With r²SCAN, we obtain for cubic Y₃Bi₅O₁₂ (I4̄3m) a ΔE(VB1–VB2) of 0.00 eV.